Computed values

| formula | symmetry | case | method | remark | result |
|---|---|---|---|---|---|
| hexagonal tantalum nitride (TaN) | P-6m2 | vanadium interstitial | DFT-r2SCAN | - | net Bader charge of vanadium 0.36 e; V magnetic moment 0 Bohr magnetons; relaxation volume 18.6 Å^3; d_min(V-N) 1.70 angstrom |
| Pt | Fm-3m | V on Pt's site at the top of the slip by 1/6[11-2] on (111) | DFT-r2SCAN | - | Bader charge on V at the site closest to the fault plane 1.48 e; nearest-neighbour distance of V at the site closest to the fault plane 2.707 angstrom; Q_Bader(V), far from the fault 1.48 e; nearest-neighbor distance of V far from the fault 2.718 angstrom; relaxation volume Ω_rel in the bulk-like region distant from the fault -2.4 Å^3 |
| V on Ta's site in amorphous Ta39Al14N47 | - | mean over sites | DFT-r2SCAN | a learned potential made the glass | V Bader charge 1.29 e; atomic volume of V from Bader analysis 10.5 Å^3; μ(V) 1.00 Bohr magnetons; shortest V–X distance (X = any atom) 2.02 angstrom |